formula; symmetry; method; quadrupole coupling eQV_zz of ¹²¹Sb [mm/s]
BaSb3; C2/m; DFT (r2SCAN); 19.49